## Si, Y in an interstitial position (Yᵢ), M_tot = 1 μ_B at q = +2, M_tot = 2 μ_B at q = +1
HISS results
remark: the spin is unsure; such values missed their lab check
emission width at 0 K (electron capture at charge +2): 0.09 eV
emission width at 0 K (hole capture at charge +1): 0.10 eV

## reaction C2* → 2 C* on Al-terminated θ-CuAl2(001)
harmonic transition-state theory on RPBE//rev-vdW-DF2 results
remark: the saddle has no imaginary mode on a rigid slab
log10 of the forward rate constant in s⁻¹ (200 °C): -8.1
log10 of the forward rate constant in s⁻¹ (300 °C): -4.3
log10 of the forward rate constant in s⁻¹ (400 °C): -1.7
log10 of the backward rate constant in s⁻¹ (300 °C, per site at unit coverages): -4.8